First-principles data

compound & case & theory & remark & C_Q(¹⁷O) [MHz] & quadrupolar asymmetry \\
\hline
low-density a-InGaZnO4 model with ρ = 5.53 g·cm⁻³ & O atom (bonded to 2 In and 1 Ga at 1.83 to 2.13 Å) (the higher in coupling of 2 such), quenched sample no. 6, free of defects & DFT-r2SCAN & such values missed their lab check; a learned potential made the glass & 5.01 & 0.24 \\